Crystal & Method & Result \\
\hline
*CH₃C(CH₂)CH₃ → *CH₃C(CH₂)CH₂ + *H over Ru(10-11) & rev-vdW-DF2 & stretched C-H bond length in the TS geometry (bond breaking) 1.45 Å; rigid-slab imaginary frequency at the first-order saddle point, given as a positive number 588 cm⁻¹; net charge on the adsorbate at the saddle point (Bader partitioning) -0.30 e; ΔE_ZPE‡ for the forward reaction -0.11 eV \\
CH₂CCCCH + O → CHCCCCH + OH reaction with all species adsorbed on Mo(110) & rev-vdW-DF2 & stretched C-H bond length in the TS geometry (bond breaking) 1.51 Å; H···O distance in the TS geometry (bond making) 1.25 Å; rigid-slab imaginary frequency at the first-order saddle point, given as a positive number 1515 cm⁻¹; net charge on the adsorbate at the saddle point (Bader partitioning) -3.28 e; ΔE_ZPE‡ for the forward reaction -0.17 eV \\